DFT results

Task: estimate the r²SCAN+U result for triclinic NaNi2Al2Ge2SbO12 (P-1, No. 2).
Answer: crystal density 4.49 g/cc and decomposition energy (negative if stable) 33 meV/atom

Task: estimate the r²SCAN result for the (110) facet of orthorhombic Ba2RhHO2 (Immm, No. 71).
Answer: surface energy per unit area 0.43 J m⁻²

Q: What does PBEsol give for the (20-21) surface of CaRh3Ga2 (P6/mmm)?
A: The work function is 4.22 eV.

Task: estimate the r²SCAN+rVV10 result for the (100) facet of orthorhombic Mo2TeI2 (Cmcm, No. 63).
Answer: ionization energy 4.44 eV

Task: estimate the r²SCAN result for the (1-14) facet of triclinic Mg9In14GeS32 (P1, No. 1).
Answer: surface energy per unit area 0.58 J m⁻²

Q: What does r²SCAN+rVV10 give for tetragonal CaSb2O4 (P4_2/mbc, No. 135)?
A: The crystal density is 4.51 g/cc, the decomposition energy (negative if stable) is 78 meV/atom and the cohesive energy is 4.74 eV per atom.

Task: estimate the r²SCANh result for triclinic Sb32O47Te (P1, No. 1).
Answer: calculated electronic band gap 2.97 eV

Task: estimate the HSE06 result for tetragonal ordered K0.75Na0.25CuSe (P4mm, No. 99).
Answer: calculated electronic band gap 1.02 eV